Simulation summary

When a neutral Co vacancy (next to 4 Co and 8 Mn) in Mn3Co4Pt in P4mm (32-atom cell) is calculated with r²SCAN, the electronic DOS in a window of about ±0.4 eV centered on the Fermi energy is 0.952 states/eV per atom, the spin polarization P close to the Fermi level is -11.24 %, the net spin magnetic moment per cell is 65.59 Bohr magnetons and the highest spin magnetic moment among all atomic sites is 3.225 Bohr magnetons.
We ran r²SCAN on VCoGe in Pnma and found that its electronic DOS in a window of about ±0.4 eV centered on the Fermi energy is 0.776 states/eV per atom.
We ran GGA-PBEsol on ScCu6Si2 in P4/mmm and found that its electronic DOS in a window of about ±0.4 eV centered on the Fermi energy is 0.345 states/eV per atom.
We ran GGA-PBEsol on a Mn-for-Co substitution in Sc2RuCo in P4/mmm (on 1 of 8 sublattice sites) and found that its electronic DOS in a window of about ±0.4 eV centered on the Fermi energy is 0.672 states/eV per atom, its spin polarization P close to the Fermi level is -9.46 %, its net spin magnetic moment per cell is 3.744 Bohr magnetons and its highest spin magnetic moment among all atomic sites is 3.220 Bohr magnetons.